Formula	System	Functional	Remark	Formation energy with Fermi level in mid gap [eV]	Most stable charge with Fermi level in mid gap [e]	Formation energy with Fermi level at valence band top (charge +3) [eV]	Formation energy with Fermi level at valence band top (charge +2) [eV]	Formation energy with Fermi level at valence band top (charge +1) [eV]	Formation energy with Fermi level at valence band top (charge 0) [eV]
tetragonal BaTiO3	point defect Rh_Ti, Δμi = 0 for all elements, relative to the elemental phases	hybrid DFT (HSE06)	the perfect host is probably unstable at 0 K; a hybrid suits this metal reservoir poorly; not checked against measurements	7.32	-1	6.34	6.52	6.97	7.93